We ran SCAN+rVV10 on neutral aluminum on the silver site (Al_Ag) (site 1 of 2) in AgAl [P2_1/m] (32-atom supercell, Ag-rich conditions) (remark: doubtful: it includes the strain energy of another functional's geometry) and found that its E_form is 0.69 eV.

When a neutral phosphorus-site vacancy (V_P) in InGaAl2P4 [I-4] (32-atom host supercell, chemical potentials taken from the elemental phases) is calculated with r²SCAN, the E_form is 3.74 eV.

When a neutral strontium self-interstitial (Sr_i) in Sr2PtAl [R3m] (28-atom host supercell, chemical potentials taken from the elemental phases) is calculated with HSE06 (remark: doubtful: it includes the strain energy of another functional's geometry), the E_form is 1.94 eV.

When a neutral Cu interstitial in MgNi2AsO6 [R3] (40-atom cell, from the pure elements) is calculated with LDA (remark: doubtful: it includes the strain energy of another functional's geometry), the E_form is 2.49 eV.

We ran r²SCAN on a neutral Ba vacancy (site 2 of 2) in Ba3HfTi2O9 [P-3m1] (30-atom cell, from the pure elements) (remark: doubtful: this method may have relaxed the cell to another structure than the given one) and found that its E_form is 9.46 eV.

When a neutral gallium-site vacancy (V_Ga) in Hf2GaN [R3m] (28-atom host supercell, chemical potentials taken from the elemental phases) is calculated with PBEsol, the E_form is 3.15 eV.

When a neutral hafnium-site vacancy (V_Hf) (16-fold site) in Hf4SiC2 [P2_1/m] (28-atom host supercell, chemical potentials taken from the elemental phases) is calculated with HSE06 (remark: doubtful: it includes the strain energy of another functional's geometry), the E_form is 4.46 eV.

When a neutral palladium-site vacancy (V_Pd) in PbPdO2 [Imma] (32-atom host supercell, chemical potentials taken from the elemental phases) is calculated with HSE06 (remark: doubtful: it includes the strain energy of another functional's geometry), the E_form is 2.84 eV.

We ran HSE06 on a neutral silicon self-interstitial (Si_i) in Sr2MgPd4Si3 [P-4m2] (40-atom host supercell, chemical potentials taken from the elemental phases) (remark: doubtful: it includes the strain energy of another functional's geometry) and found that its E_form is 1.10 eV.

When a neutral iodine self-interstitial (I_i) in Cs2LiCrI6 [P-3m1] (30-atom host supercell, chemical potentials taken from the elemental phases) is calculated with r²SCAN, the E_form is 1.21 eV.

We ran optB88-vdW on neutral iridium on the nickel site (Ir_Ni) in CaIrNi [C2/m] (36-atom host supercell, chemical potentials taken from the elemental phases) (remark: doubtful: it includes the strain energy of another functional's geometry) and found that its E_form is -0.29 eV.

When neutral chromium on the aluminum site (Cr_Al) in CrAl [Fd-3m] (32-atom supercell, Cr-rich conditions) is calculated with HSE06 (remark: doubtful: it includes the strain energy of another functional's geometry), the E_form is 0.08 eV.

When a neutral Sc interstitial in Y6ScInN8 [P2/m] (32-atom cell, from the pure elements) is calculated with revTPSS (remark: doubtful: it includes the strain energy of another functional's geometry), the E_form is 4.66 eV.

When a neutral nitrogen-site vacancy (V_N) (site 1 of 3) in Sc2C3N6 [C2/m] (33-atom host supercell, chemical potentials taken from the elemental phases) is calculated with PET-OMAD-S (machine-learned potential), the E_form is 2.14 eV.

We ran r²SCAN on a neutral B vacancy in LaIr4B4 [P42/n] (36-atom cell, from the pure elements) and found that its E_form is 1.42 eV.

When a neutral In vacancy in La3RhPt2In3 [P31m] (27-atom cell, from the pure elements) is calculated with r²SCAN, the E_form is 1.95 eV.

When a neutral silicon-site vacancy (V_Si) (site 1 of 4) in ordered Sr1.25Ca0.75Si [Pm] (24-atom host supercell, chemical potentials taken from the elemental phases) is calculated with LDA (remark: doubtful: it includes the strain energy of another functional's geometry), the E_form is 2.67 eV.

When a neutral H interstitial in Ca6S5 [C2/m] (33-atom cell, S-rich) is calculated with PBEsol+D3(BJ) (remark: doubtful: it includes the strain energy of another functional's geometry), the E_form is -1.01 eV.

When neutral lithium on the scandium site (Li_Sc) in LiScNiSi [F-43m] (32-atom host supercell, chemical potentials taken from the elemental phases) is calculated with r²SCAN (remark: doubtful), the E_form is 1.62 eV.

We ran r2SCAN+SOC on a neutral Cu-on-Rh antisite (4-fold site) in Sc2Rh5CuB2 [P4/mbm] (40-atom cell, from the pure elements) and found that its E_form is 1.19 eV.

When a neutral Co vacancy in SrCo2GeN [Cmcm] (30-atom cell, from the pure elements) is calculated with WC (remark: doubtful: it includes the strain energy of another functional's geometry), the E_form is 1.89 eV.

When a neutral N vacancy (site 2 of 2) in Ga4N3P [Pmn21] (32-atom cell, from the pure elements) is calculated with r2SCAN+rVV10 (remark: doubtful: it includes the strain energy of another functional's geometry), the E_form is 2.97 eV.

We ran r²SCAN on a neutral indium-site vacancy (V_In) (site 3 of 3) in ordered In0.5Al0.5P [Pmm2] (24-atom host supercell, chemical potentials taken from the elemental phases) (remark: doubtful: it includes the strain energy of another functional's geometry) and found that its E_form is 4.69 eV.

We ran PBEsol on neutral interstitial carbon (C_i) in La3ZnO [Imma] (30-atom host supercell, chemical potentials taken from the elemental phases) (remark: doubtful: the cell, or its vacuum, may be too small for this result) and found that its E_form is 0.37 eV.